DFT results

[LAK] interstitial H in a stack of amorphous HfO2 between TiN(111) electrodes with 5.2 more O per nm², 0.9 Å from the electrode's outer plane at interface 1, 8.6×10¹³ per cm² (remark: one site in one model): number of Bader electrons that the electrode gains from the defect = -0.31, Bader charge of the H atom = -0.70 e